DFT results

Task: estimate the rev-vdW-DF2 result for an ordered monolayer of the amine C6H7N (R-NH2 → RNH2*, R = phenyl) on clean nickel (111) surface (surface density 4.81 molecules per nm², 2 in each cell) (remark: this kind of calculation missed its lab check; such tilts were far too large).
Answer: avg. tail tilt vs. surface normal 39 degrees

Task: estimate the rev-vdW-DF2 result for an ordered monolayer of the phosphonic acid C6H2F5O3P (R-PO(OH)2 → RPO3H* + H*, R = pentafluorophenyl, H* on a surface anion) on (001) face of bare monoclinic WO3 (surface density 3.69 molecules per nm², 2 in each cell) (remark: this kind of calculation missed its lab check; such tilts were far too large; protons moved, so the layer isn't quite the equation's product).
Answer: avg. tail tilt vs. surface normal 27 degrees